First-principles data

Ni8Ga (I4/mmm)
functional: DFT-PBEsol
average DOS within approximately ±0.2 eV of the Fermi level: 1.390 states/eV per atom
spin polarization near the Fermi level: -58.62 %
shear modulus (VRH average): 95.10 GPa
polycrystalline Young's modulus (Hill): 249.4 GPa
single-crystal elastic constant C11: 377.5 GPa
single-crystal elastic constant C12: 102.3 GPa

Zr5Ni2Rh (P-4m2)
functional: GAM
average DOS within approximately ±0.2 eV of the Fermi level: 1.026 states/eV per atom

TiSnSe2Te2 (P2/m)
functional: r²SCAN+D3(BJ)
average DOS within approximately ±0.2 eV of the Fermi level: 0.325 states/eV per atom
shear modulus (VRH average): 14.53 GPa
polycrystalline Young's modulus (Hill): 37.67 GPa
Poisson's ratio (Hill): 0.296

LaFe2Sn (P6_3/mmc), at the lattice parameters of LaFe2Ge
functional: DFT-r2SCAN
average DOS within approximately ±0.2 eV of the Fermi level: 0.742 states/eV per atom
spin polarization near the Fermi level: -44.26 %
maximum site-projected spin moment: 2.532 μB

Rh2Pt5 (C2/m)
functional: MS-PBEl
average DOS within approximately ±0.2 eV of the Fermi level: 1.766 states/eV per atom

Cr4CN (I-4m2)
functional: DFT-r2SCAN
average DOS within approximately ±0.2 eV of the Fermi level: 0.875 states/eV per atom

RhSn (Pm-3m)
functional: MS2
average DOS within approximately ±0.2 eV of the Fermi level: 0.758 states/eV per atom
average Fermi velocity: 4.796 10⁵ m/s
energy per atom referenced to the P213 structure: 144.6 meV atom⁻¹

CaMgCd2Al2 (P-3m1)
functional: DFT-PBEsol
average DOS within approximately ±0.2 eV of the Fermi level: 0.408 states/eV per atom

Ca8Ir (Fm-3m)
functional: DFT (LDA)
remark: doubtful
average DOS within approximately ±0.2 eV of the Fermi level: 0.716 states/eV per atom

RuRh3Al4 (P4/mmm)
functional: DFT-HSE06
average DOS within approximately ±0.2 eV of the Fermi level: 0.141 states/eV per atom
shear modulus (VRH average): 130.9 GPa
polycrystalline Young's modulus (Hill): 328.3 GPa
single-crystal elastic constant C11: 397.2 GPa
single-crystal elastic constant C12: 135.3 GPa
single-crystal elastic constant C13: 132.9 GPa

Sb4GaAs5 (I-4)
functional: DFT-PBEsol
average DOS within approximately ±0.2 eV of the Fermi level: 0.122 states/eV per atom

La2AgPb (Fm-3m)
functional: optB86b-vdW
average DOS within approximately ±0.2 eV of the Fermi level: 1.055 states/eV per atom
average Fermi velocity: 2.321 10⁵ m/s
shear modulus (VRH average): 14.90 GPa
polycrystalline Young's modulus (Hill): 40.99 GPa
single-crystal elastic constant C11: 65.44 GPa
single-crystal elastic constant C12: 49.50 GPa

Rb2Al2PbSn (P4mm), [110], [001] shear strain component = +4.5%
functional: vdW-DF2
remark: doubtful
average DOS within approximately ±0.2 eV of the Fermi level: 0.199 states/eV per atom

Ni2Ag2In5Bi (P3m1), at 1.5 GPa
functional: DFT (LDA)
average DOS within approximately ±0.2 eV of the Fermi level: 0.456 states/eV per atom

HgSnSTe (P4/mmm), at the lattice parameters of PbSnSTe
functional: DFT-PBEsol
average DOS within approximately ±0.2 eV of the Fermi level: 0.311 states/eV per atom
average Fermi velocity: 7.186 10⁵ m/s

NiBiNO (P4/nmm), at p = 12 GPa
functional: DFT-PBEsol
average DOS within approximately ±0.2 eV of the Fermi level: 0.266 states/eV per atom

Hf5RhRu4 (P4/mmm)
functional: mBEEF
average DOS within approximately ±0.2 eV of the Fermi level: 0.331 states/eV per atom

CoPd3Sn4 (P-3m1), at the lattice parameters of CoCu3Sn4
functional: DFT-r2SCAN
average DOS within approximately ±0.2 eV of the Fermi level: 0.428 states/eV per atom
shear modulus (VRH average): 49.01 GPa
polycrystalline Young's modulus (Hill): 134.1 GPa
single-crystal elastic constant C11: 200.1 GPa
single-crystal elastic constant C12: 154.0 GPa
single-crystal elastic constant C13: 124.5 GPa

MoRh (P4/mmm), -1.6% biaxial strain in the (001) plane
functional: DFT-PBEsol
average DOS within approximately ±0.2 eV of the Fermi level: 0.536 states/eV per atom
average Fermi velocity: 7.273 10⁵ m/s
E_strain: 11.71 meV atom⁻¹
avg. in-plane stress (+ = tension): -8.488 GPa

CaAgGa6 (P4/mmm), at p = 5 GPa
functional: DFT-r2SCAN
average DOS within approximately ±0.2 eV of the Fermi level: 0.244 states/eV per atom

SnSeTe (C2/m), (100) plane strained biaxially by +1%, remaining dimensions unchanged
functional: OFR2
remark: doubtful: the average over energy may be far from the value at the Fermi level itself, and can even change the other way
average DOS within approximately ±0.2 eV of the Fermi level: 0.431 states/eV per atom

Ti6AgIn (Pm-3), at p = 1.5 GPa
functional: AM05
remark: doubtful: the average over energy may be far from the value at the Fermi level itself, and can even change the other way
average DOS within approximately ±0.2 eV of the Fermi level: 1.029 states/eV per atom

WNi7 (P-6m2), uniaxial strain ∥ [1-100]: +3%
functional: DFT-PBEsol
average DOS within approximately ±0.2 eV of the Fermi level: 1.010 states/eV per atom
E_strain: 8.146 meV atom⁻¹
applied uniaxial stress (σ > 0 for tension): 7.946 GPa

Ti5TaSb2 (P-4m2), uniaxial strain ∥ [001]: +1%
functional: DFT-r2SCAN
remark: doubtful: the average over energy may be far from the value at the Fermi level itself, and can even change the other way
average DOS within approximately ±0.2 eV of the Fermi level: 1.484 states/eV per atom

RuAgCo2Al4 (I4/mmm)
functional: HSE12s
average DOS within approximately ±0.2 eV of the Fermi level: 0.191 states/eV per atom
shear modulus (VRH average): 112.2 GPa
polycrystalline Young's modulus (Hill): 279.1 GPa
single-crystal elastic constant C11: 331.2 GPa
single-crystal elastic constant C12: 99.97 GPa
single-crystal elastic constant C13: 126.0 GPa

Pt4Cd3Al (I4/mmm)
functional: TM
average DOS within approximately ±0.2 eV of the Fermi level: 0.250 states/eV per atom

Zr4Co4AlGa (C2/m)
functional: vdW-DF-cx
average DOS within approximately ±0.2 eV of the Fermi level: 0.983 states/eV per atom

AgPt2CoAl4 (Cmmm)
functional: WC
average DOS within approximately ±0.2 eV of the Fermi level: 0.367 states/eV per atom

La2Cu2AlInGa4 (Pmm2), (100) plane strained biaxially by +1.5%, remaining dimensions unchanged
functional: vdW-DF-C09
average DOS within approximately ±0.2 eV of the Fermi level: 0.296 states/eV per atom

V2Cu3Ni3 (Pmmm), uniaxial strain ∥ [010]: +3.6%
functional: PBEsol+SOC
average DOS within approximately ±0.2 eV of the Fermi level: 1.253 states/eV per atom
maximum site-projected spin moment: 1.586 μB
largest magnitude of the atomic orbital moment μL: 0.016 μB

W3BC3 (Imm2), at the lattice parameters of V3BC3
functional: r²SCAN+SOC
average DOS within approximately ±0.2 eV of the Fermi level: 0.409 states/eV per atom

Mn3Ga (P6_3/mmc), at p = 6 GPa
functional: PBEsol+SOC
remark: not the ground state
average DOS within approximately ±0.2 eV of the Fermi level: 1.477 states/eV per atom
maximum site-projected spin moment: 0.976 μB
largest magnitude of the atomic orbital moment μL: 0.003 μB
experiment: Mn3Ga (D0_22, I4/mmm) at ambient pressure: ordered moment = 3.29 μB (for Mn, 2b site, total magnitude, tilted 21 deg from c-axis, neutron diffraction)